Computed values

Task: estimate the DFT (PBEsol) result for diffusion of the pair of substitutional P and a vacancy on Si sites along the (103)[010] symmetric tilt grain boundary in C11b WSi2 (remark: not checked against measurements).
Answer: activation energy for migration along [010] 1.65 eV, activation energy for migration along [-301] 1.95 eV, migration barrier along the easiest direction, referenced to bulk 0.69 eV and migration barrier in the easiest direction minus the bulk's, plus the segregation energy -0.44 eV

Task: estimate the PBEsol on r2SCAN geometries result for Sn migration by the vacancy mechanism in TaC (Fm-3m) (on Ta's site, paired with a vacancy of Ta) (remark: not checked against measurements; activation energies built on it missed their lab check).
Answer: activation energy for migration in three dimensions 5.42 eV and energy of the highest solute–vacancy exchange transition state above the lowest-energy solute–vacancy pair 2.00 eV

Q: What does DFT (r2SCAN) give for vacancy-assisted Zr migration in Ti5Si3 (P6_3/mcm) (replacing titanium, with a titanium-site vacancy as its partner) (remark: not checked against measurements; a structure wasn't relaxed in its final electronic state; activation energies built on it missed their lab check)?
A: The E_m along [001] is 2.94 eV, the upper bound on the migration barrier for three-dimensional diffusion is 3.88 eV and the energy of the highest solute–vacancy exchange transition state above the lowest-energy solute–vacancy pair is 2.74 eV.

Q: What does DFT (r2SCAN) give for diffusion of the pair of substitutional Cu and a vacancy on Al sites along the Σ5 (310)[001] symmetric tilt grain boundary in CsCl-type IrAl (remark: not checked against measurements)?
A: The activation energy for migration along [001] is 1.39 eV, the activation energy for migration along [1-30] is 4.49 eV, the migration barrier along the easiest direction, referenced to bulk is -1.23 eV and the migration barrier in the easiest direction minus the bulk's, plus the segregation energy is -0.59 eV.